Crystal, System, Functional, d_min(Ga_ads-O_surf) [Å], Largest-magnitude change in Ga-C bond length on adsorption (signed) [Å]
Ga(iPr)3 adsorbed on α-cristobalite SiO2(101) with 4.9 single silanols per nm², "not dissociated, surface concentration 0.61E14 cm-2", r2SCAN+rVV10, 2.19, 0.024